crystal; symmetry; functional; density of states within about 0.4 eV of the Fermi level [states/eV per atom]; energy relative to the P-6 order [meV/atom]
Zr3IrCoNiAl3; P-62c; r²SCAN; 0.495; 4.785